Computed values

formula, space group, system, theory, result
AuInTe2, Pbcn, "neutral Te-on-In antisite, 32-atom cell", HSE06+D3(BJ), calculated widest gap near the Fermi level 0.253 eV; calculated gap between filled and empty levels 0.000 eV
NbW7, R-3m, "neutral Nb antisite on the W site (NbW) (site 2 of 3), supercell of 32 atoms", r2SCAN, density of states within about 0.4 eV of the Fermi level 0.381 states/eV per atom
HfVSi2O7, C2, "neutral He at an interstitial site (He_i), supercell of 33 atoms", PBEsol+DMFT, largest lasting moment of a d shell in the paramagnet 2.949 μB; largest instantaneous moment of a d shell 3.008 μB
Cs2SrZn2Se4, C2/m, -, r2SCAN, volume 31.5 Å³ per atom
Cd5Zn5S8Se2, Cm, "neutral Zn-site vacancy (VZn) (site 5 of 5), 40-atom supercell, elemental reference states", r2SCAN, formation energy 4.47 eV
BaCu2P2, P4/nmm, "(100)-oriented surface, 4.2 Å thick film", r²SCAN+D3(BJ), work function 3.15 eV
Hf4Zr2GaBi2, Amm2, -, LDA, density of states within about 0.4 eV of the Fermi level 0.443 states/eV per atom
TiRh2Si, I4/mmm, "(100) surface, 5.9 Å film", PBEsol, work function 4.41 eV